compound, symmetry, method, density [g cm⁻³], average nearest-neighbor distance [angstrom], cell parameter a [angstrom], unit-cell edge length b [angstrom], lattice parameter c [angstrom], angle between the a and c axes of the conventional cell [°]
Li3Co2AuO6, C2/m, PBEsol, 6.415, 1.919, 14.49, 2.814, 5.546, 98.71